{"formula": "zincblende BeSe", "sg": "No. 216", "case": "Bi replacing Be, 1 in 27", "xc": "r²SCAN", "lattice constant a [Å]": 5.224, "mean distance from the doped site to its 4 nearest neighbours [Å]": 2.725, "change in volume per atom [%]": 3.612}
{"formula": "TiPtSi2", "sg": "Pmn21", "case": "(100) surface, 10.0 Å film", "xc": "r²SCAN", "density of states within about 0.2 eV of the Fermi level [states/eV per atom]": 0.445}
{"formula": "La₂MgO₆Si(1 0 0) surface", "sg": "No. 87", "case": "8.0 Å film", "xc": "HSE06", "theoretical band gap [eV]": 5.2}
{"formula": "CaWO4", "sg": "I41/a", "case": "Mn substituting for Ca, 25% Mn", "xc": "HSE06", "lattice constant a [Å]": 5.218, "lattice constant c [Å]": 11.24, "mean distance from the doped site to its 8 nearest neighbours [Å]": 2.393, "change in volume per atom [%]": -3.060}
{"formula": "GeNi₃Pd₂Si₃(0 1 0) surface", "sg": "No. 38", "case": "16.1 Å film", "xc": "r²SCAN", "density of states within about 0.2 eV of the Fermi level [states/eV per atom]": 0.466}
{"formula": "Bi₂NiTi₆", "sg": "No. 157", "case": "neutral Ti vacancy (13-fold site), 27-atom cell", "xc": "HSEsol", "density of states within about 0.4 eV of the Fermi level [states/eV per atom]": 0.706}
{"formula": "CrCs₂Cu₂Te₄", "sg": "No. 12", "xc": "r2SCAN+rVV10", "density of states within about 0.4 eV of the Fermi level [states/eV per atom]": 0.363, "spin polarisation near the Fermi level [%]": 12.27, "largest spin moment on one atom [μB]": 3.312}
{"formula": "CoNiPd", "sg": "No. 12", "xc": "PET-OMat-S (machine-learned potential)", "remark": "without LO-TO splitting", "top optical phonon [cm⁻¹]": 272}
{"formula": "Cl₆LiSbTl₂", "sg": "No. 12", "case": "Ge replacing Sb, 1 in 4", "xc": "r2SCAN+rVV10", "net spin moment of the cell [μB]": 1, "largest spin moment on one atom [μB]": 0.285}
{"formula": "FeK₃O₂", "sg": "No. 92", "case": "N replacing O, 1 in 8", "xc": "TASK", "net spin moment of the cell [μB]": 13, "largest spin moment on one atom [μB]": 3.324}
{"formula": "Mg₃S₂Se", "sg": "No. 6", "xc": "r²SCAN", "energy of formation [eV per atom]": -1.6}
{"formula": "PtRu₂Ti₃(1 0 1) surface", "sg": "No. 123", "case": "11.7 Å film", "xc": "r²SCAN", "mean distance to the nearest neighbour [Å]": 2.570, "distance between the film's outermost nuclei [Å]": 10.46, "shortest distance between two atoms [Å]": 2.391}
{"formula": "Br₂Sn(0001) surface", "sg": "No. 176", "case": "8.8 Å film", "xc": "HSE12s", "electron affinity [eV]": 3.2}
{"formula": "Al₂B₂Fe", "sg": "No. 127", "case": "neutral Al vacancy, 40-atom cell, from the pure elements", "xc": "HSE06", "remark": "doubtful: it includes the strain energy of another functional's geometry", "defect formation energy [eV]": 2.4}
{"formula": "Ca3W2N6", "case": "(101) film, about 8 Å thick (on the ordered crystal's own axes), with As for the outermost N", "xc": "HSE06", "theoretical band gap [eV]": 1.2}
{"formula": "HRbS(112̄0) surface", "sg": "No. 160", "case": "12.9 Å film", "xc": "r²SCAN", "surface energy [J/m²]": 0.2}
{"formula": "Ag₂CsRbTe₄Zr", "sg": "No. 3", "case": "Bi replacing Te (site 1 of 2), 1 in 16", "xc": "LDA", "net spin moment of the cell [μB]": 0.984, "largest spin moment on one atom [μB]": 0.631}
{"formula": "Ca3RhGa3Ge2", "sg": "P-62m", "case": "neutral Ge-on-Ga antisite, 27-atom cell", "xc": "r²SCAN", "mean outward shift of the defect site's first shell of neighbours [Å]": 0.003, "largest shift of a host atom [Å]": 0.060}
{"formula": "Cs₂O₇U₂", "sg": "No. 12", "case": "neutral O vacancy (4-fold site), 33-atom cell, from the pure elements", "xc": "MACE-MPA-0 (machine-learned potential)", "defect formation energy [eV]": 3.3}
{"formula": "F₅GaPb", "sg": "No. 15", "xc": "r²SCAN", "remark": "doubtful: it relaxed to a cell whose proportions differ from the given one's by over 8%", "mean electron mass [electron masses]": 0.68}
{"formula": "Au2AgIn", "sg": "I-4m2", "case": "(100) surface, 8.2 Å film", "xc": "PET-OMAD-S (machine-learned potential)", "surface energy [J/m²]": 1.0}
{"formula": "Al₄GeO₁₀Ti", "sg": "No. 38", "case": "Si replacing Al (site 2 of 2), 25% Si", "xc": "GGA-PBEsol", "theoretical gap between filled and empty levels [eV]": 0.000}
{"formula": "Ta5Nb2", "sg": "I4/mmm", "case": "(001) surface, 11.5 Å film", "xc": "r²SCAN", "surface energy [J/m²]": 2.4}
{"formula": "In₂LaY₃(1 1 0) surface", "sg": "No. 26", "case": "4.7 Å film", "xc": "r²SCAN", "remark": "doubtful: it includes the strain energy of another functional's geometry", "surface energy [J/m²]": 1.1}
{"formula": "Cu₂HgIn₂S₅", "sg": "No. 1", "case": "Al replacing In (site 1 of 2), 1 in 8", "xc": "r²SCAN", "substitution energy [eV]": -1.2}
{"formula": "AgCF₃O₃S", "sg": "No. 148", "case": "sheet, 2 layers", "xc": "HSE06+D3(BJ)", "theoretical smallest direct gap [eV]": 5.377}
{"formula": "HgZn5Se6", "sg": "R3", "xc": "TM", "theoretical widest gap near the Fermi level [eV]": 1.063, "theoretical gap between filled and empty levels [eV]": 1.063}
{"formula": "Cs2NiH4", "sg": "I4/mmm", "case": "(100) surface, 6.1 Å film", "xc": "r²SCAN", "surface energy [J/m²]": 0.2}
{"formula": "Ni₂S₃Ta", "sg": "No. 11", "case": "sheet, 1 layer", "xc": "MS-PBEl", "remark": "doubtful: it includes the strain energy of another functional's geometry", "energy of formation [eV per atom]": -0.6}
{"formula": "PtAu2Cu3", "sg": "C2/m", "xc": "GGA-PBEsol", "density of states within about 0.4 eV of the Fermi level [states/eV per atom]": 0.312}
{"formula": "InNb₆Ru", "sg": "No. 200", "case": "neutral antisite Nb on the Ru sublattice, 32-atom cell", "xc": "r²SCAN", "density of states within about 0.4 eV of the Fermi level [states/eV per atom]": 0.704}
{"formula": "SiTi₃", "sg": "No. 223", "case": "neutral O interstitial, 32-atom cell", "xc": "r²SCAN", "density of states within about 0.4 eV of the Fermi level [states/eV per atom]": 1.213}